{"formula": "added Al atom in a-Zr2Al2O7", "case": "charge state +3, EF at midgap, averaged over the lowest-energy site of each cell", "xc": "DD-PBE0 on r²SCAN geometries", "remark": "not checked against measurements; a learned potential made the glass", "solution energy referenced to the isolated Al atom [eV]": -7.49}
{"formula": "hexagonal niobium(III) nitride (NbN)", "sg": "P-6m2, No. 187", "case": "H bound to the N vacancy, H adjacent to 6 Nb and 2 N, including the cost of creating the N vacancy, relative to gas-phase H2 and pure nitrogen", "xc": "PBEsol on rescaled r²SCAN geometries", "remark": "not checked against measurements", "dissolution energy neglecting zero-point vibrations [eV]": 4.63, "solution energy with zero-point vibrational energy (ZPVE) evaluated at the r2SCAN level [eV]": 4.63}